AuCsCl$_{4}$(111) slab in C2/c, outermost layer Cl, subsurface Cl, Cl, Cl and Cs by r2SCAN+rVV10 => outward shift δz of outer Cl atoms with respect to mid-slab -0.04 Å
Sr$_{3}$NaSbO$_{6}$(10$\bar{1}$1) slab in R$\bar{3}$c, outermost layer a half-occupied layer of NaSr, subsurface O by r2SCAN => outward shift δz of outer Na atoms with respect to mid-slab -0.02 Å, outward shift δz of outer Sr atoms with respect to mid-slab 0.04 Å
Ga$_{2}$MnSe$_{4}$(001) slab in P$\bar{4}$2m, outermost layer a half-occupied layer of Mn, subsurface 2 Se by r2SCAN+rVV10 => outward shift δz of outer Mn atoms with respect to mid-slab -2.62 Å
Heusler GaTaNi$_{2}$(111) slab, outermost layer a half-occupied layer of Ga, subsurface Ni by r2SCAN => outward shift δz of outer Ga atoms with respect to mid-slab -0.25 Å
YCo2AsN in Cmcm, (112) surface, ending in CoAs over YCo by r2SCAN => outward shift δz of outer As atoms with respect to mid-slab 0.27 Å, outward shift δz of outer Co atoms with respect to mid-slab -0.33 Å
Au$_{3}$Y$_{3}$Sb$_{4}$(110) slab in I$\bar{4}$3d, outermost layer a half-occupied layer of Sb, subsurface YAu by r2SCAN => outward shift δz of outer Sb atoms with respect to mid-slab 0.09 Å
AuKF$_{6}$(10$\bar{1}$0) slab in R$\bar{3}$m, outermost layer F, subsurface 2 F and KAu by r2SCAN => outward shift δz of outer F atoms with respect to mid-slab 0.01 Å
AgMn4O8 in I4/m, (110) surface, ending in half a plane of Ag over O by r2SCAN => outward shift δz of outer Ag atoms with respect to mid-slab -0.40 Å